First-principles data

WC run on vanadium silicide VSi [Fm-3m, No. 225] (remark: doubtful: it includes the strain energy of another functional's geometry) finished: ΔE (vs. P213 phase) = 474.5 meV/atom